| formula | system | method | shortest Ce–OH bond length [Å] | longest Ce–O(hydroxo) distance [Å] | shortest bond distance between cerium and an aqua ligand [Å] | largest Ce–Ow bond distance [Å] |
|---|---|---|---|---|---|---|
| aqueous-phase [Ce(OH)₃(H₂O)₃] | distorted octahedral, doublet | B3LYP-D4/C-PCM with no outer waters | 2.248 | 2.297 | 2.680 | 2.700 |